Computed values

r²SCAN predicts that HfLuNO2 (I2_12_12_1) has a volume of 13 A^3/atom. GGA-PBEsol predicts that Zn2AuCaSi (I4mm) (-1.2% strain applied along the [100] axis) has a volume of 18 A^3/atom. HSE predicts that Al9Pt2Sr (P6/mmm) has a volume of 19 A^3/atom. HSE predicts that LaPd2 (Fd-3m) has a volume of 20 A^3/atom.